First-principles data

HfO2 with the monoclinic P21/c structure, Gd acceptors on 6.25% of the cation sublattice, O-site vacancies (1.56%) providing charge compensation (polar-phase (111) in-plane lattice, ε∥ = 0%, this phase in its lowest-energy epitaxial orientation, single quasirandom Hf30Gd2O63 supercell) was studied in r2SCAN+rVV10 (remark: the monoclinic phase is strongly distorted), where its average Born effective charge of Gd equals 3.97 e, its average Born effective charge of Hf equals 5.16 e and its average Born effective charge of O equals -2.58 e.

gadolinium-doped tetragonal Hf0.5Zr0.5O2 (space group P42/nmc) with Gd on 6.25% of its cation sites and compensating vacancies on 1.56% of its O sites (polar-phase (111) in-plane lattice, ε∥ = -1%, this phase in its lowest-energy epitaxial orientation, single quasirandom Hf15Zr15Gd2O63 supercell) was studied in r2SCAN+rVV10 (remark: the tetragonal cell is distorted, and is tetragonal only on average), where its average Born effective charge of Gd equals 4.03 e, its average Born effective charge of Hf equals 5.24 e, its average Born effective charge of Zr equals 5.39 e and its average Born effective charge of O equals -2.66 e.